We ran r2SCAN meta-GGA on P_{Te} in TiTe [Pnma] (1 out of 16) and found that its density of states within about 0.4 eV of the Fermi energy is 0.709 states/eV per atom.

We ran r2SCAN meta-GGA on the (11-20) surface plane of ZnSiO₃ [R3m] (11.0 Å slab) and found that its E_surf is -0.05 J/m2.

We ran DFT (PBEsol) on La₆PdIn₂ [P-62m] and found that its density of states within about 0.4 eV of the Fermi energy is 1.228 states/eV per atom.

When CoNi₄ [I4/m] is calculated with HISS (remark: doubtful: the cells may be in different spin or electronic states, so their differences needn't come from the stated change), the total magnetic moment per atom is 0.98 μB per atom.

When Ca₂PdH₄ [I4/mmm] is calculated with r2SCAN meta-GGA, the unit-cell edge length a is 3.547 Å and the unit cell dimension c is 13.83 Å.

When TiAgAl₂ [I-4m2] is calculated with MACE-MPA-0 (machine-learned potential), the arithmetic mean of the Voigt and Reuss shear moduli is 47.76 GPa, the Hill Young's modulus E_H is 125.0 GPa, the elastic stiffness constant C11 is 153.5 GPa, the elastic stiffness constant C12 is 113.5 GPa, the elastic stiffness constant C13 is 75.99 GPa and the elastic stiffness constant C33 is 149.2 GPa.

When V_{Sb}⁰ (next to 4 Al) in GaAl₄As₂Sb₃ [P1] (40-site supercell) is calculated with HSE06 hybrid DFT, the calculated largest gap near E_F is 0.533 eV, the calculated E_LUMO − E_HOMO is 0.533 eV, the net spin magnetization integrated over the cell is 1 μB and the highest spin magnetic moment among all atomic sites is 0.123 μB.

When Sn substituting for Mg in MgC2 [P42/mnm] (1 in 8) is calculated with DFT (PBEsol), the substitutional energy is 3.96 eV.

We ran DFT (PBEsol) on the (100) surface of ZrAu2Al2 [P4/nmm] (4.1 Å film) and found that its calculated bandgap is 0.00 eV.

We ran r2SCAN meta-GGA on TaW₃S₇Se [Cm] and found that its density of states within about 0.4 eV of the Fermi energy is 0.247 states/eV per atom.

We ran DFT (PBEsol) on Liᵢ⁰ in BaIrRhO₆ [P312] (27-site supercell, all Δμ = 0 relative to the elemental phases) and found that its formation energy is -2.27 eV.

When the (10-10) surface of Sc3CuZn3Si2 [P-62m] (16.6 Å film) is calculated with DFT (PBEsol), the density of states within about 0.2 eV of the Fermi energy is 0.440 states/eV per atom.

When the (110) surface of BaPo [Fm-3m] (10.0 Å film) is calculated with DFT (PBEsol), the electron affinity is 2.60 eV.

When AgGaO2 [I-42d] is calculated with HSE06 hybrid DFT, the calculated bandgap is 1.63 eV. Measurements on AgGaO2 (β, cristobalite type) find a band gap of 2.18 eV.

We ran r2SCAN meta-GGA on MgRh2 [P63/mmc] and found that its formation energy is -0.31 eV per atom.

When the (10-11) surface plane of Ge₅Si [P-62m] (8.8 Å film with H-terminated surfaces) is calculated with SCAN (remark: doubtful: it includes the strain energy of another functional's geometry), the surface energy referenced to the bulk and molecular H₂ is 0.410 J/m2.